The (001) surface plane of NiRhY4 [C2/c, #15] (5.0 Å film) was studied in DFT-PBEsol, where its surface formation energy equals 1.06 J m⁻².
Within DFT-PBEsol, the (001) surface plane of PtSbAs [P21/c, #14] (9.4 Å film) is found to have a surface formation energy of 0.88 J m⁻².
Within DFT (LDA), the (11-20) surface plane of ordered InP0.8As0.2 [R-3m, #166] (7.7 Å film) (remark: doubtful: it includes the strain energy of another functional's geometry) is found to have a surface formation energy of 0.76 J m⁻².
Within DFT (r2SCAN), the (110) surface plane of Rh8Ta [I4/mmm, #139] (11.4 Å film) is found to have a surface formation energy of 2.41 J m⁻².